Within r²SCAN+rVV10, C₁₇H₁₅N₃O₃ (Cc) is found to have an electron effective mass for density of states calculations of 6.2 m_e, a conduction band effective density of states N_c at 300 K of 3.9e+20 per cm³, an energy of the next conduction band above the lowest one of 0.00 eV, an effective mass of holes of 12 m_e, a hole density-of-states effective mass of 13 m_e and an effective valence band density of states (300 K) of 1.2e+21 per cm³.
Within r²SCAN+rVV10, Na4Ho3YSe8 (R-3m) is found to have an electron effective mass for density of states calculations of 1.2 m_e, a conduction band effective density of states N_c at 300 K of 3.3e+19 per cm³, an energy of the next conduction band above the lowest one of 0.00 eV, an effective mass of holes of 0.74 m_e, a hole density-of-states effective mass of 1.5 m_e and an effective valence band density of states (300 K) of 4.4e+19 per cm³.
Sr3GaSb3 (Cmce) was studied in r²SCAN+rVV10, where its electron effective mass for density of states calculations equals 0.41 m_e, its conduction band effective density of states N_c at 300 K equals 6.6e+18 per cm³, its energy of the next conduction band above the lowest one equals 0.27 eV, its effective mass of holes equals 0.48 m_e, its hole density-of-states effective mass equals 0.58 m_e and its effective valence band density of states (300 K) equals 1.1e+19 per cm³.
Within r²SCAN, BaCu2GeSeS3 (P1) is found to have an electron effective mass for density of states calculations of 0.46 m_e, a conduction band effective density of states N_c at 300 K of 8e+18 per cm³, an energy of the next conduction band above the lowest one of 1.71 eV, an effective mass of holes of 0.70 m_e, a hole density-of-states effective mass of 0.72 m_e and an effective valence band density of states (300 K) of 1.5e+19 per cm³.
Within r²SCAN+rVV10, C₁₆H₁₇N₃O₂ (P1̄) is found to have an electron effective mass for density of states calculations of 2.5 m_e, a conduction band effective density of states N_c at 300 K of 9.9e+19 per cm³, an energy of the next conduction band above the lowest one of 0.08 eV, an effective mass of holes of 14 m_e, a hole density-of-states effective mass of 10 m_e and an effective valence band density of states (300 K) of 8.2e+20 per cm³.
CdPbS₂ (R3̄m) was studied in r²SCAN, where its electron effective mass for density of states calculations equals 0.57 m_e, its conduction band effective density of states N_c at 300 K equals 1.1e+19 per cm³, its energy of the next conduction band above the lowest one equals 2.09 eV, its effective mass of holes equals 0.57 m_e, its hole density-of-states effective mass equals 1.7 m_e and its effective valence band density of states (300 K) equals 5.7e+19 per cm³.
Within r²SCAN, N₅Sr₅Ta (Pbcm) is found to have an electron effective mass for density of states calculations of 0.41 m_e, a conduction band effective density of states N_c at 300 K of 6.5e+18 per cm³, an energy of the next conduction band above the lowest one of 0.50 eV, an effective mass of holes of 5.5 m_e, a hole density-of-states effective mass of 7.8 m_e and an effective valence band density of states (300 K) of 5.4e+20 per cm³.
Within r²SCAN, NaP₂S₆Sm (P2₁/c) is found to have an electron effective mass for density of states calculations of 4.8 m_e, a conduction band effective density of states N_c at 300 K of 2.6e+20 per cm³, an energy of the next conduction band above the lowest one of 0.00 eV, an effective mass of holes of 2.4 m_e, a hole density-of-states effective mass of 5.2 m_e and an effective valence band density of states (300 K) of 3e+20 per cm³.
Within r²SCAN+rVV10, Ac₂Se₆SmTl₃ (C2/m) is found to have an electron effective mass for density of states calculations of 2.0 m_e, a conduction band effective density of states N_c at 300 K of 7.1e+19 per cm³, an energy of the next conduction band above the lowest one of 0.09 eV, an effective mass of holes of 0.34 m_e, a hole density-of-states effective mass of 0.34 m_e and an effective valence band density of states (300 K) of 4.9e+18 per cm³.
Within r²SCAN+U, V2OF5 (P1) is found to have an electron effective mass for density of states calculations of 12 m_e, a conduction band effective density of states N_c at 300 K of 1e+21 per cm³, an energy distance to the next-lowest conduction band with the same spin orientation of 0.02 eV, an energy of the opposite-spin conduction band minimum above the CBM of 1.06 eV, an effective mass of holes of 8.6 m_e and a hole density-of-states effective mass of 6.1 m_e.
C₁₅H₁₀F₃N₅O₂ (P1̄) was studied in r²SCAN+rVV10, where its electron effective mass for density of states calculations equals 4.3 m_e, its conduction band effective density of states N_c at 300 K equals 2.2e+20 per cm³, its energy of the next conduction band above the lowest one equals 0.11 eV, its effective mass of holes equals 6.3 m_e, its hole density-of-states effective mass equals 6.9 m_e and its effective valence band density of states (300 K) equals 4.5e+20 per cm³.
Within r²SCAN+U, CuMg₁₄NiO₁₆ (Pmmm) is found to have an electron effective mass for density of states calculations of 4.6 m_e, a conduction band effective density of states N_c at 300 K of 2.5e+20 per cm³, an energy distance to the next-lowest conduction band with the same spin orientation of 2.79 eV, an effective mass of holes of 3.1 m_e, a hole density-of-states effective mass of 4.1 m_e and an effective valence band density of states (300 K) of 2e+20 per cm³.
C14H11GdN2O11 (P-1) was studied in r²SCAN+rVV10, where its electron effective mass for density of states calculations equals 7.9 m_e, its conduction band effective density of states N_c at 300 K equals 5.6e+20 per cm³, its energy distance to the next-lowest conduction band with the same spin orientation equals 0.00 eV, its effective mass of holes equals 10 m_e, its hole density-of-states effective mass equals 8.2 m_e and its effective valence band density of states (300 K) equals 5.9e+20 per cm³.
ordered Rb₁.₅Li₁.₅Sb (R3̄m) was studied in r²SCAN+rVV10, where its electron effective mass for density of states calculations equals 0.21 m_e, its conduction band effective density of states N_c at 300 K equals 2.4e+18 per cm³, its energy of the next conduction band above the lowest one equals 0.64 eV, its effective mass of holes equals 2.5 m_e, its hole density-of-states effective mass equals 9.7 m_e and its effective valence band density of states (300 K) equals 7.6e+20 per cm³.
cesium chromium trichloride (C2/c) was studied in r²SCAN+U+rVV10, where its electron effective mass for density of states calculations equals 10 m_e, its conduction band effective density of states N_c at 300 K equals 8.1e+20 per cm³, its energy distance to the next-lowest conduction band with the same spin orientation equals 1.87 eV, its effective mass of holes equals 13 m_e, its hole density-of-states effective mass equals 13 m_e and its effective valence band density of states (300 K) equals 1.2e+21 per cm³.
C4H9NaO7 (P-1) was studied in r²SCAN+rVV10, where its electron effective mass for density of states calculations equals 4.7 m_e, its conduction band effective density of states N_c at 300 K equals 2.5e+20 per cm³, its energy of the next conduction band above the lowest one equals 0.63 eV, its hole density-of-states effective mass equals 27 m_e, its effective valence band density of states (300 K) equals 3.6e+21 per cm³ and its energy separation between the two highest valence bands equals 0.00 eV.
Within r²SCAN+U+rVV10, Br₇Fe₂H₂ (P1) is found to have an electron effective mass for density of states calculations of 11 m_e, a conduction band effective density of states N_c at 300 K of 9.6e+20 per cm³, an energy distance to the next-lowest conduction band with the same spin orientation of 0.06 eV, an effective mass of holes of 21 m_e, a hole density-of-states effective mass of 9.8 m_e and an effective valence band density of states (300 K) of 7.8e+20 per cm³.
rock-salt manganese(II) oxide (Fm3̄m) was studied in r²SCAN+U, where its electron effective mass for density of states calculations equals 0.31 m_e, its conduction band effective density of states N_c at 300 K equals 4.4e+18 per cm³, its energy distance to the next-lowest conduction band with the same spin orientation equals 2.41 eV, its effective mass of holes equals 1.2 m_e, its hole density-of-states effective mass equals 2.5 m_e and its effective valence band density of states (300 K) equals 9.6e+19 per cm³.
Within r²SCAN, Cd₂NpO₆Pd (C2/m) is found to have an electron effective mass for density of states calculations of 2.5 m_e, a conduction band effective density of states N_c at 300 K of 1e+20 per cm³, an energy distance to the next-lowest conduction band with the same spin orientation of 0.70 eV, an energy of the opposite-spin conduction band minimum above the CBM of 0.15 eV, an effective mass of holes of 2.9 m_e and a hole density-of-states effective mass of 4.6 m_e.
MnRb₂S₆Sc₂ (C2/m) was studied in r²SCAN, where its electron effective mass for density of states calculations equals 4.8 m_e, its conduction band effective density of states N_c at 300 K equals 2.7e+20 per cm³, its energy distance to the next-lowest conduction band with the same spin orientation equals 0.00 eV, its energy of the opposite-spin conduction band minimum above the CBM equals 0.59 eV, its effective mass of holes equals 0.80 m_e and its hole density-of-states effective mass equals 1.1 m_e.
Within r²SCAN+U, Fe₅Gd₃O₁₂ garnet is found to have an electron effective mass for density of states calculations of 0.64 m_e, a conduction band effective density of states N_c at 300 K of 1.3e+19 per cm³, an energy distance to the next-lowest conduction band with the same spin orientation of 0.64 eV, an energy of the opposite-spin conduction band minimum above the CBM of 0.71 eV, an effective mass of holes of 2.2 m_e and a hole density-of-states effective mass of 3.0 m_e.
BaSm2Sc2O7 (P42/mnm) was studied in r²SCAN, where its electron effective mass for density of states calculations equals 1.3 m_e, its conduction band effective density of states N_c at 300 K equals 3.7e+19 per cm³, its energy of the next conduction band above the lowest one equals 0.00 eV, its effective mass of holes equals 3.9 m_e, its hole density-of-states effective mass equals 7.7 m_e and its effective valence band density of states (300 K) equals 5.3e+20 per cm³.
CoO₅RaY₂ (Immm) was studied in r²SCAN+U, where its electron effective mass for density of states calculations equals 0.77 m_e, its conduction band effective density of states N_c at 300 K equals 1.7e+19 per cm³, its energy distance to the next-lowest conduction band with the same spin orientation equals 0.26 eV, its effective mass of holes equals 5.2 m_e, its hole density-of-states effective mass equals 8.0 m_e and its effective valence band density of states (300 K) equals 5.7e+20 per cm³.
C6H4Ag2N2O5 (P21/c) was studied in r²SCAN+rVV10, where its electron effective mass for density of states calculations equals 15 m_e, its conduction band effective density of states N_c at 300 K equals 1.5e+21 per cm³, its energy of the next conduction band above the lowest one equals 0.00 eV, its effective mass of holes equals 5.3 m_e, its hole density-of-states effective mass equals 9.1 m_e and its effective valence band density of states (300 K) equals 6.9e+20 per cm³.